Benchmark for NiIn2S4 thiospinel

Density. Calculations give 4.963 g/cm³ with DFT-PBEsol. Measurements give 4.794 g/cm³ (spinel, X-ray density), 4.8 g/cm³ (inverse spinel) and 4.71 g/cm³ (spinel, 298 K).

Lattice constant a. Calculations give 10.37 Å with DFT-PBEsol. Experiment gives 10.464 Å (spinel) and 10.518 Å (spinel).